Calculated properties

La3Pd4Ge4 in No. 12, Bi_Ge (5-fold site), substitution level 1/12; r2SCAN; unit-cell parameter a: 6.193 Å; unit cell dimension b: 25.15 Å; c: 4.315 Å; average distance from the dopant site to its 5 nearest neighbors: 2.775 Å; volume change per atom: 2.222 %
ZrNbMn4 in No. 164; PBEsol; elastic modulus C13: 166.8 GPa; elastic modulus C33: 338.6 GPa; elastic modulus C44: 56.14 GPa; maximum local spin moment: 0.429 Bohr magnetons; ν (Hill average): 0.381; longitudinal sound velocity v_l (polycrystalline): 5.963 km s⁻¹
Pd2Au2AgCu2 in No. 12; r2SCAN; ΔH_f: -0.10 eV/atom
ReCr2O6(100) slab in No. 136, 9.0 Å thin film; r2SCAN; electron work function: 5.76 eV
chalcopyrite CdGeAs2, Si_As, substitution level 1/16; rev-vdW-DF2; theoretical energy gap between occupied and unoccupied states: 0.000 eV
Ni4ZnAl3 in No. 123; HSE06 (remark: doubtful: it includes the strain energy of another functional's geometry); ΔH_f: -0.61 eV/atom
stannite Cu2CdSiTe4 in I-42m; HSE06; theoretical largest gap near E_F: 1.278 eV; theoretical energy gap between occupied and unoccupied states: 1.278 eV
Ca2Zn3GaGe4 in No. 115, V_Zn^0 (5-fold site), 30-atom host supercell; AM05; electronic density of states near the Fermi level (within about 0.4 eV): 0.292 states/eV per atom
Ta2Nb3VC3 in No. 156, Cr_V, substitution level 1/4; PBEsol; electronic density of states near the Fermi level (within about 0.4 eV): 0.480 states/eV per atom
Th3P4-type Th3Sb4, Ge_Sb, substitution level 1/16; HSE06; theoretical energy gap between occupied and unoccupied states: 0.000 eV
BaPdTe in P63/mmc, neutral Pd vacancy, 24-atom cell, from the pure elements; PBEsol; E_form: 0.15 eV
YbNiGa(001) slab in No. 62, 14.7 Å thin film; HSEsol; electronic density of states near the Fermi level (within about 0.2 eV): 0.503 states/eV per atom
SrBiNO5 in No. 1, Sb_Bi, substitution level 1/4; PBEsol (remark: doubtful: it relaxed to a cell whose proportions differ from the given one's by over 8%); substitution energy E_sub: -0.38 eV
PdCd(110) slab in No. 123, 4.2 Å thin film; r2SCAN; electron work function: 4.21 eV
Mg2InGa in P4/mmm; PBEsol; electronic density of states near the Fermi level (within about 0.4 eV): 0.372 states/eV per atom
Sb3AsTe3 in No. 12, V_Te^0 (site 2 of 3), 42-atom supercell, referenced to the pure elements; optPBE-vdW (remark: doubtful: it includes the strain energy of another functional's geometry); E_form: 1.37 eV
BaPtSn3 in I4mm, Sb substituting for Sn (8-fold site), 1 in 15; r2SCAN; substitution energy E_sub: -0.01 eV
Mg4NbPd5(101) slab in No. 123, 8.7 Å thin film; HSE06; theoretical band gap E_g: 0.00 eV
TaCo2B4 in No. 71; HISS; electronic density of states near the Fermi level (within about 0.2 eV): 0.203 states/eV per atom
Nb2RuAl3(10-10) slab in No. 194, 4.5 Å thin film; MACE-MPA-0 (machine-learned potential); surface formation energy: 1.77 J/m2
Heusler MnCo2Si in No. 225, Au_Si, dopant: Au, 12.5%; PBEsol+DMFT; largest screened d-shell local moment in the paramagnetic phase: 3.346 Bohr magnetons; maximum instantaneous local moment of a d shell: 3.538 Bohr magnetons
V2MoSi(110) slab in No. 40, 9.6 Å thin film; PBEsol; electron work function: 4.18 eV
orthorhombic perovskite ScVO3(001) slab, 7.5 Å thin film; PBEsol; magnetic moment per atom: 0.40 μB per atom
Au4GaSnSb2 in No. 139, V_Ga^0, 32-atom host supercell; r2SCAN+D3(BJ)+SOC; electronic density of states near the Fermi level (within about 0.4 eV): 0.433 states/eV per atom
La6Ni4N6Sb3P in Amm2; r2SCAN; volume: 17.7 Å3/atom
La3Al2Sn2 in Immm, (100) surface, 11.0 Å film; HSE06; electron work function: 3.56 eV
MgZr2Pd9 in No. 123, Zr_Pd^0 (site 3 of 4), 24-atom host supercell; HISS; electronic density of states near the Fermi level (within about 0.4 eV): 0.318 states/eV per atom
ZrReSe4, In_Re in a sheet, substitution level 1/6; HSE06 (remark: doubtful: it includes the strain energy of another functional's geometry); substitution energy E_sub: -0.03 eV
Sr4Zn4BiAs3F4 in No. 107; PBEsol; volume: 19.6 Å3/atom
Hf3NbMo2N6 in R3, W substituting for Nb, 1 in 4; PET-OMat-S (machine-learned potential); substitution energy E_sub: 1.30 eV
MnCo6P4 in No. 187, Ni_Co (11-fold site), dopant: Ni, 8.33%; PBEsol; unit-cell parameter a: 6.461 Å; c: 3.279 Å; average distance from the dopant site to its 11 nearest neighbors: 2.442 Å; volume change per atom: 0.280 %
SrY4In5 in No. 123; WC (remark: doubtful: it includes the strain energy of another functional's geometry); ΔH_f: -0.54 eV/atom